We ran r²SCAN+rVV10 on monoclinic NbTaPdSe6 in Cm ((001) plane strained biaxially by +1.5%) and found that its lattice constant a is 12.80 Å, its lattice constant b is 3.433 Å, its lattice constant c is 10.49 Å, its density is 6.907 g/cm³, its mean distance to the nearest neighbour is 2.530 Å and its shortest distance from Ta to its first shell of neighbours is 2.611 Å. When rhombohedral Ni2Tm5B3 in R-3m is calculated with DFT (PBE), the lattice constant a is 3.553 Å and the lattice constant c is 51.62 Å. When cubic SnHfCaPbO6 in F-43m is calculated with DFT (PBEsol), the lattice constant a is 8.132 Å, the density is 7.911 g/cm³ and the mean distance to the nearest neighbour is 2.200 Å. When PtCu5 in Cmmm is calculated with r2SCAN meta-GGA, the lattice constant a is 3.692 Å, the lattice constant b is 10.79 Å, the lattice constant c is 3.674 Å, the density is 11.63 g/cm³, the mean distance to the nearest neighbour is 2.544 Å and the shortest distance from Pt to its first shell of neighbours is 2.597 Å.